Computed values

compound & symmetry & method & largest sphere-integrated Cr moment magnitude [Bohr magnetons] \\
\hline
La$_{3}$CrTi$_{3}$O$_{12}$ & No. 1 & HSE & 2.39 \\